Simulation summary

crystal & space group & case & theory & remark & result \\
\hline
KNaRu2O6 & C2/c & (001) surface, 3.4 Å film & DFT (PBEsol) & not the ground state & average nearest-neighbor distance 1.906 Å; film thickness measured between the outermost atomic centers 2.366 Å; minimum nearest-neighbour distance 1.740 Å \\
2H delafossite CuYO$_2$ & - & vanadium incorporated on the Cu sublattice, 1-in-8 replacement & r2SCAN+rVV10 & - & net spin magnetic moment per cell 2 μB; maximum spin magnetic moment on a single atom 1.500 μB \\